First-principles data

[DFT-HSE06] CoAuSn4 (space group P4/mmm), (101) surface, 7.4 Å film (remark: doubtful): E_vac − EF = 4.38 eV
[PBEsol+SOC] PuOsB4 (space group Cmmm), (010) surface, 9.4 Å film (remark: not the ground state): E_vac − EF = 3.22 eV
[DFT-PBEsol] HfN2Nb(110) surface (space group Pbcm, No. 57), film thickness 8.0 Å: E_vac − EF = 3.60 eV
[DFT-HSE06] Bi2GaZr6(10-10) surface (space group P-62m, No. 189), film thickness 6.6 Å: E_vac − EF = 3.73 eV
[DFT-r2SCAN] NbWSnS6, sheet: E_vac − EF = 5.91 eV
[DFT-HSE06] GaRhSe3, Sn-for-Ga substitution in a sheet, sublattice concentration 1/4 (remark: doubtful): E_vac − EF = 5.24 eV
[DFT-HSE06] Al3RhRu2(10-10) surface (space group P-3m1, No. 164), film thickness 10.9 Å: E_vac − EF = 4.46 eV
[DFT (LDA)] Sr2PdGe2 (space group C2/m), (010) surface, 8.8 Å film: E_vac − EF = 2.69 eV